r2SCAN+rVV10 gives the reaction [C9H15N2]* + HfCl4 → Cl* + [C9H15N2]HfCl3* at a full inhibitor layer of 1,3-diisopropylimidazol-2-ylidene (bound by IiPr → C9H15N2* + ½ H2; 1.9 per nm²) on bare Ru(0001) (1.57 nm² cell) a Bader charge on the reacting Ru atom in the transition state of 0.05 e, a Bader charge on the reacting N atom in the transition state of -1.10 e, a Bader charge on the reacting Hf atom in the transition state of 2.41 e and a Bader charge on the reacting Cl atom in the transition state of -0.69 e.
transition-state theory on r2SCAN+rVV10 gives the reaction Ru(tmm)(CO)3 → Ru(tmm)(CO)2* + CO* (Ru(tmm)(CO)3 = tricarbonyl(trimethylenemethane)ruthenium) at a full inhibitor layer of 1,3-diisopropylimidazol-2-ylidene (bound by IiPr → C9H15N2* + ½ H2; 1.7 per nm²) on bare TiN(100) (1.78 nm² cell, gas at 10 Pa) (remark: not checked against measurements; from a constrained structure, not a true saddle; its electronic state is in doubt; with estimated vibrations) an activation energy for reaction out of the adsorbed state from the Arrhenius equation at 250 °C of 1.03 eV, a log₁₀ of the Arrhenius prefactor for the surface reaction starting from the adsorbed state, in s⁻¹, at 250 °C of 13.1, a log10 of the surface reaction rate constant relative to the adsorbed state, k in s⁻¹, T = 250 °C of 3.2, a log10 of the backward rate constant (s⁻¹) at 250 °C of 9.5 and a log10 of the gross forward rate per site in s⁻¹ at 250 °C, not corrected for the reverse reaction of -3.6.
transition-state theory on rev-vdW-DF2//r2SCAN+rVV10 gives tetrakis(ethylmethylamido)hafnium adsorbed on amorphous HfO2 surface with 6.7 F atoms per nm² (1.19 nm² cell) (remark: not checked against measurements; crowded by its periodic images; one patch of a glass that a learned potential made; the slab has a lower form) an Arrhenius activation energy for molecular desorption (250 °C) of 2.04 eV, a log10 k_des (k_des in s⁻¹) for desorption of the intact molecule at 150 °C of -0.9, a log10 k_des (k_des in s⁻¹) for desorption of the intact molecule at 250 °C of 3.8, a log10 k_des (k_des in s⁻¹) for desorption of the intact molecule at 350 °C of 6.9 and a log10 k_des (k_des in s⁻¹) for desorption of the intact molecule at 450 °C of 9.2.
transition-state theory on optB88-vdW//r2SCAN+rVV10 gives the reaction C11H26NSi* + H2O → C11H27NOSi + H* at a full inhibitor layer of (dimethylamino)dimethyl(octyl)silane (bound by SiMe2(nOct)(NMe2) → SiC11H26N* + CH3*; 1.3 per nm²) on clean tungsten (110) surface (1.48 nm² cell, gas at 10 Pa) (remark: r2SCAN+rVV10 missed its lab check on layers' densities and losses; crowded by its periodic images; the adsorbed and transition states count from slightly different forms of the surface; the reference surface relaxed to a lower form) an activation energy for reaction out of the adsorbed state from the Arrhenius equation at 250 °C of 1.23 eV and a log10 of the surface reaction rate constant relative to the adsorbed state, k in s⁻¹, T = 250 °C of 0.6.
r2SCAN+rVV10 predicts that an inhibitor layer of diethyl disulfide (bound by Et2S2 → 2 C2H5S*) on bare Cu(111) (1.48 nm² cell) (remark: this method missed its lab check on layers' densities and losses) has a maximum coverage before sites run out or added molecules gain over 1.3 eV less than the first of 2.7 molecules per nm².
r2SCAN+rVV10 gives tricarbonyl(trimethylenemethane)ruthenium adsorbed on a full inhibitor layer of octylphosphonic acid (bound by OctPO3H2 + OH* → PC8H18O3* + H2O; 4.1 per nm²), less one molecule per cell, on amorphous SiO2 with 4.1 OH/nm² (1.45 nm² cell) (remark: not checked against measurements; one patch of a glass that a learned potential made; the reference layer relaxed to a lower form; the slab has a lower form) an adsorption energy of the intact molecule, negative when bound of -0.56 eV.